Calculated properties

Crystal & Symmetry & Theory & Workfunction [eV] \\
\hline
(1 0 0) Ba$_{5}$O$_{4}$ surface & I4/m, tetragonal & DFT (r2SCAN) & 2.3 \\
orthorhombic AuCa$_2$N (0 1 0) & Cmcm, #63 & DFT (r2SCAN) & 4.0 \\